{"formula": "LiAlO₂ (lithium metaaluminate)", "sg": "P4₁2₁2, No. 92", "case": "(001) facet, 9.4 Å thick film", "xc": "HSE06@PBE", "computed band gap [eV]": 5.45}